linear response in r2SCAN gives La2Pd6Zn (P-3m1) a λ of 0.16.